| Crystal | Symmetry | System | Theory | Remark | Result |
|---|---|---|---|---|---|
| gas-phase reaction HfCpCl3 + Si(NH2)(OSiH3)3 → Hf(NHSi(OSiH3)3)CpCl2 + HCl | - | second reactant: a molecular model of an amino group on oxide; surface modeled: silicon oxynitride | transition-state theory with Eckart tunneling on ωB97M-V//ωB97X-D3(BJ) | not checked against measurements; another of the model's groups binds in the highest saddle, which may lie too low | log10 of the rate constant in cm³ molecule⁻¹ s⁻¹ (100 °C, high-pressure limit) -23.6; log10 of the rate constant in cm³ molecule⁻¹ s⁻¹ (200 °C, high-pressure limit) -22.6; log10 of the rate constant in cm³ molecule⁻¹ s⁻¹ (300 °C, high-pressure limit) -21.9; log10 of the rate constant in cm³ molecule⁻¹ s⁻¹ (400 °C, high-pressure limit) -21.4 |
| an O vacancy near the interface of orthorhombic Hf0.5Zr0.5O2(100) on amorphous Al2O3 | - | 0.1 Å into the orthorhombic Hf0.5Zr0.5O2 from interface 2, at a site bonded to 1 Al + 1 Hf + 1 Zr | TASK | one site in one model; a metastable level in HSE06; the same calculation in HSE06 missed its lab check | transition level above valence band of orthorhombic Hf0.5Zr0.5O2 (+2/+1) 4.25 eV; transition level above valence band of orthorhombic Hf0.5Zr0.5O2 (+1/0) 3.39 eV |
| Ga-Zn-O in the amorphous phase (Ga:Zn at. ratio 1:2) | - | Zn atom (bonded to 5 O; 3.87 Å from the defect) at an O vacancy (charge +2; the missing O was bonded to 1 Ga and 3 Zn; nearest metals Zn at 2.1 Å, Zn at 2.3 Å, Zn at 2.5 Å, Ga at 3.1 Å and Zn at 3.3 Å) | HSE06 on r2SCAN geometries | such values missed their lab check; a learned potential made the glass; includes a lasting rearrangement of the glass; the sign means little, as η is near 1 | quadrupole coupling C_Q of ⁶⁷Zn -24.1 MHz |
| V,N-codoped polar orthorhombic ZrO₂ (Pca2₁) with V on 6.25% of cation sites and N on 3.12% of anion sites | - | fully relaxed, one Zr₃₀V₂O₆₂N₂ SQS, uniform switching through the tetragonal P4_2/nmc structure | r2SCAN+rVV10 | - | volume per cation site (at the transition state) 33.94 Å³; calculated band gap (at the transition state) 2.26 eV |
| fluorinated (1̄11)-oriented surface of monoclinic-phase HfO₂ with fluorine at 18.3 atoms per square nanometre | - | one impact of a neutral 25 eV Ar atom, incident along the normal, on a line that passes 1.88 Å from F 1.8 Å above the top and 1.18 Å from F 1.2 Å above the top, slab at 0 K, at the moment of the greatest force on the projectile | r2SCAN+rVV10 on r2SCAN geometries | not checked against measurements; one trajectory, not a mean | potential energy (relative to the slab at rest and the projectile far away) 7.44 eV |
| diamond cubic Si | Fd-3m | Pt on Si's site next to Se on Si's site, charge +1, spin 1/2, about C1 symmetry, nucleus: Pt with 3 Si at 2.32 to 2.34 Å and 1 Se at 2.52 Å, part of the defect and with the most spin | r2SCAN on HSE06 geometries | transition-metal guests' couplings missed their lab check; sensitive to the k-mesh; rough, as it's sensitive to the k-mesh; the orbital term is left out, and may be large; in a test radical the isotropic part was over 25% off the all-electron value | axial ¹⁹⁵Pt hyperfine coupling b (A∥ = a + 2b) 276 MHz |
| an O vacancy near the interface of amorphous La2O3 on amorphous HfO2 | - | 1.3 Å into the amorphous HfO2 from interface 1, at a site bonded to 3 Hf + 1 La | HISS | one site in one model; not converged with the cell's size; the same calculation in HSE06 missed its lab check | effective correlation energy U (charge -1) 0.05 eV |
| ferroelectric Pca2_1 Hf₀.₅Zr₀.₅O₂(001) film sandwiched between Ti-terminated TiN(111) electrodes under short-circuit conditions | - | 8 cation planes thick, ordered alloy, rock-salt TiN strained to fit the film, abrupt single-domain model, polarization counted from cubic fluorite, polarized from bottom to top, with one added H atom between cation planes 1 and 2 from the bottom, one per 79 Å², neutral cell | PBEsol on r2SCAN+rVV10 geometries | not checked against measurements; the defect may be spread over several sites; the film became distorted at an interface | formation energy of the added H (relative to H2 at 0 K, uncorrected) 0.11 eV |
| polar orthorhombic (Pca21) Hf₀.₅Zr₀.₅O₂ with Ce on 12.5% of the cation sites | - | (001) film with ε_xx = ε_yy = 0% in the film plane, one Hf₁₄Zr₁₄Ce₄O₆₄ SQS supercell, homogeneous reversal via space group Pbcm, O atoms traversing the cation planes | HSE06 on r2SCAN+rVV10 geometries | not checked against measurements | switching barrier 179.3 meV per formula unit |
| gaseous CBrI | - | name: bromoiodomethylene | binary-encounter-Bethe (BEB) theory on G0W0 levels//ωB97X-D3(BJ) | not checked against measurements | electron energy at the peak of the ionization cross section 59 eV |
| 4H-carborundum | - | Sc–Be defect pair (Sc_Si–Be_Si), 4H polytype, -1 charge state, C1 symmetry | RPBE at r2SCAN's lattice | the structure may be metastable in r2SCAN; the structure changed as it relaxed | mean distance from Be to 3 C neighbours (for the defect's Be, 96-site cell, one k-point) 1.803 Å |
| NF₃ on a suspended single layer of WSe₂ | - | 0.66 intact molecules per nm² | rev-vdW-DF2//r2SCAN+rVV10 | not checked against measurements | adsorption energy (negative if bound) -0.14 eV |
| rhodium silicide (Rh₂Si) | Pnma, No. 62 | Co₂Si structure with b < a < c, sheared on the (101) plane in the [010] direction, remaining stresses relaxed to zero | r2SCAN | - | true shear stress (at 1.4% shear strain) 1.66 GPa; true shear stress (at 3.5% shear strain) 4.09 GPa; true shear stress (at 7% shear strain) 7.71 GPa; true shear stress (at 10.5% shear strain) 10.0 GPa; true shear stress (at 12.2% shear strain) 10.3 GPa; true shear stress (at 14% shear strain) 10.1 GPa |
| excess Hf atom in non-crystalline Si₃N₄ | - | E_F halfway between the valence and conduction band edges | PBEsol on r2SCAN geometries | not checked against measurements; a learned potential made the glass; no lower charge was tried; the guest binds to a flaw of the glass in some cells; this method may prefer other sites | most stable charge state 0.00 e |
| Si at the coincidence interface of Cu(001) with TiN(001) | - | substituting for Cu 1.6 Å from the interface plane, one solute atom per 0.83 nm², matched at 13:9 surface cells, rotated by 33.7°, TiN strained by 1.5% and 1.5% | r2SCAN | not checked against measurements; an idealized interface, with no sites tried inside the TiN | segregation energy from a substitutional site in bulk Cu (negative if bound) -0.34 eV |
| O₂* splitting into 2 O* on Ir(211) precovered with 1.6 MeCp per nm² | - | surface cell area 1.82 nm² | harmonic transition-state theory on RPBE//rev-vdW-DF2 | an adsorbed state may be short-lived; no saddle was found on the path | log10 of the forward rate constant in s⁻¹ (200 °C) 12.9; log10 of the forward rate constant in s⁻¹ (300 °C) 13.0; log10 of the forward rate constant in s⁻¹ (400 °C) 13.0 |
| rhodium monosilicide (RhSi) | Pnma, No. 62 | I interstitial (Iᵢ), another low-energy configuration, substitutional I on the Si sublattice with the ejected Si left off-lattice, I with 6 Rh and 3 Si neighbors and 0.10 Å from the closest Si site of the perfect crystal | r2SCAN | not checked against measurements; the lowest interstitial has a host atom off its site, which may take a high barrier to reach; the small cell strains the interstitial, raising its energy | relative energy (above r2SCAN's most stable site, which has I next to 6 Rh and 4 Si, host Si displaced off the lattice sites; without zero-point energy) 0.05 eV |
| interstitial B near the interface of HfO2/SiO2 on Si(001) (model 2) | - | 0.0 Å into the amorphous SiO2 from interface 3, the second interface of SiO2 with HfO2, bonded to 2 O at charge +3, bonded to 2 Hf + 1 O at charge -1 | HSE06 | one site in one model; a lower electronic state wasn't relaxed; includes a wider rearrangement of the stack; the defect moves or rebonds away from this site; a little of the charge lies in the stack's own bands; not converged with the cell's size; has a partly filled orbital; its depth differs with its charge; this method missed its lab check | effective correlation energy U (charge 0) -1.85 eV |
| free-standing (1̄11) slab of monoclinic (P21/c) Hf₀.₅Zr₀.₅O₂ with 6 cation layers | - | Hf and Zr in alternate planes, bare, doped with 2 Nd for Hf and 1 O vacancy per 44 Å² cell, dopants in the middle layers | r2SCAN+rVV10 | not checked against measurements | mean change on doping in the bond vectors of cation layer 1 (counted from the surface, mean of both faces) 0.09 Å; mean change on doping in the bond vectors of cation layer 2 (counted from the surface, mean of both faces) 0.12 Å; mean change on doping in the bond vectors of cation layer 3 (counted from the surface, mean of both faces) 0.45 Å |
| short-circuited Rh(111)/Hf₀.₅Zr₀.₅O₂(111)/Rh(111) capacitor with the film in the ferroelectric Pca2_1 phase | - | 6 cation planes thick, ordered alloy, fcc Rh strained to fit the film, abrupt single-domain model, polarization counted from cubic fluorite, with 1/2 O added for each outermost cation at its top interface, polarized toward the top interface, at the interface that the polarization points toward | r2SCAN+rVV10 | not checked against measurements; the film reconstructed here | areal density of contacts from the film's O to the electrode's Rh 15.5 per nm²; shortest length of contacts from the film's O to the electrode's Rh 1.98 Å; mean length of contacts from the film's O to the electrode's Rh 2.13 Å; areal density of contacts from the film's Hf to the electrode's Rh 15.5 per nm²; shortest length of contacts from the film's Hf to the electrode's Rh 2.89 Å; mean length of contacts from the film's Hf to the electrode's Rh 3.47 Å |
| an As vacancy near the interface of pseudomorphic Al0.25Ga0.75As on GaAs(001) | - | 5.0 Å into the Al0.25Ga0.75As from interface 1, at a site bonded to 1 Al + 3 Ga | HSE06 | one site in one model; one charge is only metastable; this method missed its lab check | transition level above valence band of GaAs (+3/+1) -0.15 eV; transition level below conduction band of GaAs (+3/+1) 1.40 eV; transition level above valence band of Al0.25Ga0.75As (+3/+1) -0.01 eV; transition level below conduction band of Al0.25Ga0.75As (+3/+1) 1.59 eV; transition level above valence band of GaAs (+2/+1) -0.33 eV; transition level below conduction band of GaAs (+2/+1) 1.58 eV |
| amorphous Ga-Zn oxide (Ga:Zn = 1:1) | - | O atom (bonded to 2 Ga and 1 Zn at 1.83 to 1.96 Å), defect-free, quenched sample 8 | LAK on r2SCAN geometries | such values missed their lab check; a learned potential made the glass; the sign means little, as η is near 1 | quadrupole coupling C_Q of ¹⁷O 4.26 MHz |
| gaseous Ti(OMe)4(OMe2) | - | name: (dimethyl ether)tetramethoxotitanium | binary-encounter-Bethe (BEB) theory on Hartree-Fock orbitals with an ωB97M-V threshold | not checked against measurements | electron-impact ionization rate coefficient (Maxwellian electrons, kT = 2 eV) 3.7e-16 m³/s; electron-impact ionization rate coefficient (Maxwellian electrons, kT = 3 eV) 3.5e-15 m³/s; electron-impact ionization rate coefficient (Maxwellian electrons, kT = 5 eV) 2.7e-14 m³/s; electron-impact ionization rate coefficient (Maxwellian electrons, kT = 10 eV) 1.6e-13 m³/s |
| clean (110) surface of InP | - | reaction In(CH3)3(g) → In(CH3)2* + CH3* (dissociative adsorption; In(CH3)2 goes to the P atom and CH3 to the In atom) at two top atoms that face each other across a trough (bare In and bare P), 1.47 nm² supercell | r2SCAN+rVV10 | - | length of the new In-P bond in the product 2.72 Å; length of the new C-In bond in the product 2.19 Å |